DFT results

We ran r²SCAN on the (11-20) face of wurtzite magnesium selenide in P6_3mc, no. 186 (8.4 Å thick film) and found that its ionization potential is 6.59 eV.
When neutral interstitial Te (Te_i) in W2Mo2Se7Te in P3m1, no. 156 (36 atoms/cell) is calculated with PBE+D3(BJ), the calculated widest DOS gap near the Fermi level EF is 0.210 eV and the calculated occupied-unoccupied gap is 0.210 eV.
When Bi2Se2IBr in Pmn21 is calculated with PET-OMAD-S (machine-learned potential), the formation energy from the elements is -0.55 eV atom⁻¹.
When a neutral vacant Li site (Va_Li) in Li2IrReO6 in R-3, no. 148 (relative to the pure elements, supercell of 40 atoms) is calculated with revPBE (remark: doubtful: it includes the strain energy of another functional's geometry), the formation enthalpy is 3.10 eV.